Simulation summary

At the r2SCAN meta-GGA level, a (100) film of Ni5Ge (about 11 Å thick) shows a net moment of 0.35 μB per atom.